Calculated properties

compound & functional & remark & κAF(300 K) [W/(m·K)] & thermal diffusivity a (T = 300 K) [mm²/s] \\
\hline
68SiO₂–32MgO glass (mol%) & r²SCAN+rVV10 & a learned potential made the glass; this method failed its lab check; its conductivities tend to be low & 1.02 & 0.515 \\
53HfO₂–47SiO₂ glass (mol%) & r²SCAN+rVV10 & a learned potential made the glass; this method failed its lab check; its conductivities tend to be low & 0.638 & 0.298 \\
amorphous Zn64In18Sn18 oxide & r²SCAN+rVV10 & a learned potential made the glass; this method failed its lab check; its conductivities tend to be low & 0.794 & 0.298 \\
60In₂O₃–30.4SiO₂–9.6SnO₂ glass (mol%) & r²SCAN+rVV10 & a learned potential made the glass; this method failed its lab check; its conductivities tend to be low & 0.713 & 0.295 \\
38.9In₂O₃–33.3SnO₂–27.8ZnO glass (mol%) & r²SCAN+rVV10 & a learned potential made the glass; this method failed its lab check; its conductivities tend to be low & 0.810 & 0.320 \\
56SiO₂–44MgO glass (mol%) & r²SCAN+rVV10 & a learned potential made the glass; this method failed its lab check; its conductivities tend to be low & 1.07 & 0.493 \\
Ga₂₀S₄₄Se₃₆ glass & r²SCAN+rVV10 & a learned potential made the glass; this method failed its lab check; its conductivities tend to be low & 0.164 & 0.115 \\
44.6HfO₂–41.1ZrO₂–14.3La₂O₃ glass (mol%) & r²SCAN+rVV10 & a learned potential made the glass; this method failed its lab check; its conductivities tend to be low & 0.846 & 0.349 \\
amorphous Ta58Si25Hf17 oxide & r²SCAN+rVV10 & a learned potential made the glass; this method failed its lab check; its conductivities tend to be low & 0.594 & 0.295 \\
Sb₂₀Ge₁₅Se₆₅ glass & r²SCAN+rVV10 & a learned potential made the glass; this method failed its lab check; its conductivities tend to be low & 0.146 & 0.113 \\
71HfO₂–29Ta₂O₅ glass (mol%) & r²SCAN+rVV10 & a learned potential made the glass; this method failed its lab check; its conductivities tend to be low & 0.758 & 0.315 \\
81.8SnO₂–10.5In₂O₃–7.7SiO₂ glass (mol%) & r²SCAN+rVV10 & a learned potential made the glass; this method failed its lab check; its conductivities tend to be low & 0.754 & 0.313 \\
89SiO₂–11CaO glass (mol%) & r²SCAN+rVV10 & a learned potential made the glass; this method failed its lab check; its conductivities tend to be low & 0.919 & 0.525 \\
71Al₂O₃–29B₂O₃ glass (mol%) & r²SCAN+rVV10 & a learned potential made the glass; this method failed its lab check; its conductivities tend to be low & 1.23 & 0.523 \\
As₇S₆₉Se₂₄ glass & r²SCAN+rVV10 & a learned potential made the glass; this method failed its lab check; its conductivities tend to be low & 0.139 & 0.106 \\
23.4Al₂O₃–22.6La₂O₃–36.5SiO₂–17.5ZrO₂ glass (mol%) & r²SCAN+rVV10 & a learned potential made the glass; this method failed its lab check; its conductivities tend to be low & 0.767 & 0.358 \\